First-principles data

With PBE, we obtain for Fe4CrSi3 in Im-3m a maximum atomic magnetic moment μ_max of 1.76 μB, a J_s of 0.00 T and a magnetic energy difference ΔE = E_other − E_FM (lowest-energy other order) of -8 meV per magnetic atom.